DFT results

| Crystal | Symmetry | Case | Method | Remark | Result |
|---|---|---|---|---|---|
| rhombohedral AsCdGaTe | No. 160 | - | LDA | without LO-TO splitting | highest-frequency Γ mode without LO–TO splitting 230 cm^-1 |
| Cu2STe | P-4m2 | - | LDA | - | bulk modulus B0 89 GPa |
| SiGe3O8 | C2/m | - | PET-OMat-S (machine-learned potential) | - | mean κ_lat (T = 300 K) 25.46 W/(m·K); mean phonon thermal conductivity κph at 300 K, excluding phonon-isotope scattering 26.44 W/(m·K) |
| orthorhombic As₂SSc₃ | No. 71 | - | HSE06 | - | bulk modulus B0 97 GPa |
| tetragonal GaLi₂LuS₄ | No. 82 | - | HSE06 | - | calculated band gap 4.22 eV |
| orthorhombic ordered Sn₀.₄Si₀.₆ | No. 44 | at the lattice parameters of Ge₂Si₃ | TASK | - | DOS near EF (about ±0.2 eV) 0.064 states/eV per atom |
| SnB2TiO6 | R-3 | - | HLE17 | - | hole effective mass (harmonic mean over directions) 1.264 m₀ |
| tetragonal CuSi₂YZn | No. 119 | - | r2SCAN | - | cell volume per atom 16.3 A^3/atom |
| CdGeAsSb | Cc | +2% biaxial strain in the (100) plane, other dimensions held | PET-OMat-S (machine-learned potential) | - | strain energy 7.645 meV atom⁻¹; average in-plane stress (tensile positive) 1.964 GPa |
| tetragonal CuSi₂Zr | No. 129 | - | r2SCAN+rVV10 | - | E_f -0.56 eV/atom |
| monoclinic Ba₂O₉V₃ | No. 4 | +2.25% uniaxial deformation along [001] | PBEsol | - | lowest zone-center optical phonon frequency (negative if imaginary) 52.18 cm^-1 |
| orthorhombic Pb₄SSe₂Te | No. 65 | - | GFN1-xTB (tight binding) | - | cell volume per atom 26.1 A^3/atom |